First-principles data

TlNBr (P2_1/c)
functional: HSE06
computed smallest direct band-gap energy E_g,dir: 3.80 eV
computed SOC-corrected band gap: 3.48 eV
computed minimum direct band gap with spin-orbit coupling: 3.53 eV

NbNi5Ga4 (P4/mmm)
functional: r2SCAN
hyperbolic window width: 0.00 eV
mean imaginary part of the interband dielectric function from 800 to 2500 nm: 20

AlZnAg6 (P-6m2)
functional: r2SCAN
computed band-gap energy: 0.00 eV

Mo4NbHf (Cmmm)
functional: r2SCAN
unscreened Drude plasma frequency ħω_p: 6.28 eV
minimum unscreened ħω_p over polarizations: 5.02 eV
energy of the lowest plasmon mode: 10.94 eV
solar absorptance at zero transmittance: 35 %
light transmittance τ_v of a 10 nm layer: 14 %
hyperbolic window width: 0.00 eV

AuK2RbO2 (Pnnm)
functional: r2SCAN+SOC
valence-band spin splitting: 0.00 meV
valence-band spin-splitting coefficient α: 0.00 eV Å
conduction band spin-splitting energy: 0.00 meV
linear spin-splitting coefficient of the conduction band: 0.00 eV Å

C12H14O7 (P21)
functional: r2SCAN+rVV10
shortest C–H distance: 1.08 Å
shortest C–O distance: 1.20 Å
d_NN(C–C): 1.33 Å

Pt4Au (R-3m)
functional: r2SCAN
reflectance at 450 nm: 69 %
reflectance at 550 nm: 72 %
reflectance at 633 nm: 74 %
reflectance at 650 nm: 75 %

Sn2PoS6 (P-31m)
functional: r2SCAN+rVV10 shifted to the HSE06 gap
computed energy difference ΔE (absorption onset minus band gap): 0.59 eV
photon energy hν at the 10 per micron onset of direct absorption: 2.56 eV
coefficient of direct absorption for 589 nm light: 0.00 per μm
photovoltaic efficiency limit of a 0.5 μm film from direct optical transitions: 8.9 %